First-principles data

Compound; Space group; Case; Method; Calculated band gap [eV]
intermetallic InBi; P4/nmm, No. 129; under uniaxial strain of -2.4% in the [001] direction; PBEsol; 0.00
K2ZnSiSe4; I-4; -; HSE06@PBE; 3.07